Computed values

(2×2)-O/Ru(0001) (0.25 ML, hcp hollow), surface Ru atom (bonded to 9 Ru, and to F of the adsorbate; 1.2 Å below the adsorbate-free surface's top heavy atom) beside intact adsorbed BF3, adsorbed at an areal density of 0.99/nm² by r2SCAN ΔSCF on r2SCAN+rVV10 geometries (remark: its lab check passed, but had no case like this) => binding energy of the Ru 3d5/2 photoemission line (zero at the Fermi level, calibrated using one measured line) 279.66 eV, Ru 3d5/2 CLS relative to the substrate component -0.33 eV, initial-state component of the Ru 3d5/2 binding energy shift with respect to the substrate line -0.28 eV, final-state contribution to the Ru 3d5/2 core-level shift relative to the substrate peak -0.05 eV